gas-phase reaction CH3CH2CH2CH2CH3 → CH3CH2CH2 + C2H5 by r2SCAN+rVV10//PBE0-D3(BJ) → enthalpy change for the reaction at 298 K 329.7 kJ/mol
reaction SiH$_{3}$N(CH$_{3}$)$_{2}$(g) + SiHCl$_{3}$(g) → SiH$_{3}$SiCl$_{3}$(g) + HN(CH$_{3}$)$_{2}$(g) by ωB97M-V//ωB97X-D3(BJ) (remark: not checked against measurements) → molar reaction enthalpy Δ$_{r}$H at T = 298 K 50.0 kJ/mol, Δ$_{r}$G(100 °C, 1 bar) 49.3 kJ/mol, Δ$_{r}$G(200 °C, 1 bar) 49.3 kJ/mol, Δ$_{r}$G(300 °C, 1 bar) 49.3 kJ/mol, Δ$_{r}$G(400 °C, 1 bar) 49.4 kJ/mol
gas-phase reaction Ru(EtCp)(dmpd) + Si(NH2)4 → Ru(NHSi(NH2)3)(EtCp) + Hdmpd, second reactant: a molecular model of an amino group; surface modeled: silicon nitride; Hdmpd: 2,4-dimethyl-1,3-pentadiene, dmpd: 2,4-dimethylpentadienyl by ωB97M-V//ωB97X-D3(BJ) (remark: not checked against measurements; the new group bends back onto the metal, which a surface may not allow) → molar reaction enthalpy Δ$_{r}$H at T = 298 K 122.5 kJ/mol, Δ$_{r}$G(100 °C, 1 bar) 101.5 kJ/mol, Δ$_{r}$G(200 °C, 1 bar) 97.1 kJ/mol, Δ$_{r}$G(300 °C, 1 bar) 93.0 kJ/mol, Δ$_{r}$G(400 °C, 1 bar) 89.1 kJ/mol
the gas-phase reaction Ti(N(CH3)2)3Cp → Ti(N(CH3)2)3 + Cp by CCSD(T)//PBE0-D3(BJ) (remark: not checked against measurements) → enthalpy change for the reaction at 298 K 363.6 kJ/mol
the gas-phase reaction Al(iPr-amd)(C2H5)2 → Al(CH3CH(CH3)NC(CH2)NCH(CH3)CH3)(C2H5) + C2H6, iPr-amd: N,N'-diisopropylacetamidinate by CCSD(T)//PBE0-D3(BJ) (remark: not checked against measurements) → enthalpy change for the reaction at 298 K 134.9 kJ/mol
gas-phase reaction GaMe2(NEtMe) → GaHMe2 + MeN=CHMe by PBE0-D3(BJ) (remark: not checked against measurements) → ΔH(298 K) of reaction 129.1 kJ/mol, ΔrS(298 K, 1 bar) 167 J/(mol K)
gas-phase reaction Cd(OEt)2 → CdH(OEt) + MeCHO by ωB97M-V//PBE0-D3(BJ) (remark: not checked against measurements) → ΔH(298 K) of reaction 44.7 kJ/mol, Gibbs free energy of reaction at 298 K and 1 bar -8 kJ/mol, Gibbs free energy of reaction at 500 K and 1 bar -47 kJ/mol, Gibbs free energy of reaction at 700 K and 1 bar -85 kJ/mol
gas-phase reaction Ti(C5Me5)(OtBu)3 → Ti(C5Me5)(OH)(OtBu)2 + Me2C=CH2 by ωB97M(2)//PBE0-D3(BJ) (remark: not checked against measurements) → ΔH(298 K) of reaction 71.0 kJ/mol